Calculated properties

GFN1-xTB (tight binding) gives zinc-blende GeC (space group F-43m) (+2% biaxial strain in the (001) plane) a volume of 12.7 Å³/atom.

PET-OMat-S (machine-learned potential) predicts that TaOsAgZn (space group P4mm) (at 8 GPa) has a volume of 15.5 Å³/atom.